Computed values

an As vacancy with added F near the interface of Al2O3 on In-terminated InAs(001) (2.0 Å into the InAs from interface 1, the upper cation-terminated (001) face of InAs against Al2O3) was studied in hybrid DFT (HSE06) (remark: one site in one model; includes a wider rearrangement of the stack; the defect moves or rebonds away from this site; its depth differs with its charge; not checked against measurements), where its E_b,F (positive if bound) w.r.t. interstitial F 7.3 Å into InAs at E_F = E_V(InAs) equals 1.1 eV and its F binding energy, interstitial reference 7.3 Å into the InAs (positive = bound), E_F at the InAs midgap equals 1.24 eV.